Computed values

- petedunnite (CaZnSi2O6) (C2/c), point defect Va_Ca: r2SCAN with HSE06 band edges (remark: further charges may be stable) zero phonon line (electron capture at charge -1) 4.31 eV, relaxation energy (electron capture at charge -1) 1.46 eV, mean phonon energy (electron capture at charge -1) 79 meV, lower bound on the Huang Rhys factor (electron capture at charge -1) 18.6, classical barrier to nonradiative capture (electron capture at charge -1) 1.39 eV, emission peak if radiative (electron capture at charge -1) 2.85 eV